Calculated properties

* CuCdGaS3 [Cm], (010) surface, 3.8 Å film: r2SCAN+SOC (remark: doubtful: it includes the strain energy of another functional's geometry) E_surf 0.37 J m⁻²
* PdAuIn4 [P4/mmm], (101) surface, 11.1 Å film: DFT (PBEsol) E_surf 0.80 J m⁻²